| crystal | case | theory | remark | result |
|---|---|---|---|---|
| clean β-Ga2O3(010) surface | Si atom (bonded to 2 N and 2 C) of intact adsorbed SiMe2(NMe2)2, coverage 0.73 × 10¹⁴ cm⁻² | r2SCAN ΔSCF on r2SCAN+rVV10 geometries | not checked against measurements; the surface is metastable, as it has a lower form; at best metastable, as a reacted form is lower | change in Si 2p3/2 binding energy from that of Si bonded to 2 N and 2 C in bis(dimethylamino)dimethylsilane (BDMADMS) vapour 2.12 eV; initial-state part of the Si 2p3/2 shift (relative to Si bonded to 2 N and 2 C in gaseous SiMe2(NMe2)2) 3.18 eV; final-state (screening) part of the Si 2p3/2 shift (relative to Si bonded to 2 N and 2 C in gaseous SiMe2(NMe2)2) -1.06 eV |
| bare monoclinic ZrO2(-111) | Si atom (in C3H9Si; bonded to 3 C, and to O of the surface) of reacted SiMe3F (split into C3H9Si (on O) and F (on Zr)), coverage 0.75 per nm² | r2SCAN ΔSCF on r2SCAN+rVV10 geometries | not checked against measurements; other products may be lower | core-level Si 2p3/2 binding-energy shift (relative to Si bonded to F and 3 C in gaseous SiMe3F) -1.11 eV; initial-state part of the Si 2p3/2 shift (relative to Si bonded to F and 3 C in gaseous SiMe3F) 0.26 eV; final-state (screening) part of the Si 2p3/2 shift (relative to Si bonded to F and 3 C in gaseous SiMe3F) -1.37 eV |